Cu4TaO4 in P1 | r2SCAN | density: 7.15 g/cm³ | energy above competing phases: 50 meV/atom | cohesive energy: 5.29 eV/atom | states at Fermi level: 0.03 per eV per atom
SnNbO3 in P-1, no spin | r2SCAN+rVV10 | formation energy: -2.33 eV/atom
TiCd2 in P6/mmm | linear response in PBEsol | electron-phonon coupling λ: 0.41
Fe3Ni2Cu3 in P4/mmm | r2SCAN (remark: the magnetic order is undecided) | largest atomic moment: 2.96 μB | magnetisation: 1.29 T | size of the spin polarisation at Fermi level: 50 % | lead of parallel spins over the best other order: 2 meV per magnetic atom
TlCu3Ti2S5 in Cmcm | r2SCAN | formation energy: -0.88 eV/atom
FeInHf2O6 in P21/c | r2SCAN+U | largest atomic moment: 3.26 μB | magnetisation: 0.00 T | lead of parallel spins over the best other order: -38 meV per magnetic atom
Nb2Fe3Al(11-22) surface in P63/mmc | r2SCAN | work function: 4.14 eV
HfP2Se7 in C2/m | r2SCAN+rVV10 | density: 5.04 g/cm³ | energy above competing phases: 1 meV/atom | cohesive energy: 3.78 eV/atom
LaAg5In2 in P1 | r2SCAN | magnetic moment: 0.00 μB/atom
ordered Cs0.25K0.5Na0.25Ge0.5Si0.5 in Pnma | r2SCANh | formation energy: -0.20 eV/atom
TiWSi in Fmmm | r2SCAN | density: 9.75 g/cm³ | cohesive energy: 6.28 eV/atom | states at Fermi level: 0.615 per eV per atom
PtIrBr7 in Cmc21, no spin | r2SCAN+rVV10 | density: 6.47 g/cm³ | cohesive energy: 3.02 eV/atom
TiW2Mn2 in R-3m, double counting: fixed, bands: r2scan, kelvin: 600 | r2SCAN+DMFT at 600 K with a fixed double counting, paramagnetic | paramagnet's gap by DMFT: 0.0 eV | paramagnet's largest lasting local moment along one axis by DMFT: 0.64 μB
Ac2SiO5 in P21/c | r2SCAN | bulk modulus: 95 GPa
Fe3NS2 in I-4m2 | r2SCAN | density: 4.40 g/cm³ | cohesive energy: 4.46 eV/atom | states at Fermi level: 0.388 per eV per atom
Co3Cu5 in R-3m, double counting: fixed, bands: pbesol, kelvin: 600 | PBEsol+DMFT at 600 K with a fixed double counting, paramagnetic | paramagnet's gap by DMFT: 0.0 eV | mass enhancement by DMFT: 2.64 | electronic heat capacity coefficient γ by DMFT, per formula unit: 77.9 mJ/(mol K²) | paramagnet's largest lasting local moment along one axis by DMFT: 0.94 μB | largest instantaneous local moment along one axis by DMFT: 1.63 μB
LaPd2VO6 in P-1 | r2SCAN | magnetic moment: 0.00 μB/atom
BaCuGaP2 in Cccm | r2SCAN | formation energy: -0.74 eV/atom
TeSeO6 in R-3 | diffusion Monte Carlo on cohesion (with LDA's fixed nodes, against r2SCAN+rVV10) | correction by diffusion Monte Carlo to the cohesive energy: -0.38 eV per atom
BAsO3Se in P1 | r2SCAN+rVV10 | formation energy: -1.56 eV/atom
Fe2WO6 in P-31m | r2SCAN | gain of a spin spiral over the lowest collinear order: 0.0 meV per magnetic atom | twist of the spin spiral: 0 ° per nm | angle from collinear of the spiral's nearest spins that turn: 0.00 ° | share of a twist's cost that competing couplings take away: 5 %
NiFe2Cl6 in P-3m1 | r2SCAN+U+rVV10 (remark: the magnetic order is undecided) | largest atomic moment: 3.60 μB | magnetisation: 0.00 T | lead of parallel spins over the best other order: -1 meV per magnetic atom
ZrNSe in P21/m | r2SCAN+rVV10 | density: 5.05 g/cm³ | energy above competing phases: 218 meV/atom | cohesive energy: 5.91 eV/atom
TiMo6Se8 in P-1 | r2SCAN | density: 6.67 g/cm³ | cohesive energy: 4.64 eV/atom
SrGaSn5 in P3m1 | r2SCAN | formation energy: -0.27 eV/atom
LaHfSbO5 in P2 | r2SCAN+rVV10 | density: 7.29 g/cm³ | energy above competing phases: 50 meV/atom | cohesive energy: 6.59 eV/atom
ordered In0.25Al0.75As in P-43m | HSE06 | computed least direct gap: 2.18 eV | density: 4.26 g/cm³ | energy above competing phases: 12 meV/atom
Ge2MoN4 in P63/mmc | the learned potential PET-MAD, at its own relaxed structure and not DFT's | volume in a learned potential, at its own relaxed structure: 11.42 Å³ per atom | formation energy in a learned potential, at its own relaxed structures: -0.332 eV per atom | energy above rivals in a learned potential, at its own relaxed structures: -50 meV per atom
ScTi3N5 in Cmc21 | r2SCAN | magnetic moment: 0.00 μB/atom
elemental bismuth (Bi) in I4/mcm | PBEsol | bulk modulus: 53 GPa [observed: Bi (R-3m): bulk modulus 31.5 GPa (300 K)]
CuMgMnPtSe4 in P3m1 | r2SCAN+rVV10 | density: 6.94 g/cm³ | energy above competing phases: 132 meV/atom | cohesive energy: 3.93 eV/atom | states at Fermi level: 0.23 per eV per atom
Sr4RuO6(12-32) surface in R-3c | r2SCAN | surface energy: 1.11 J/m2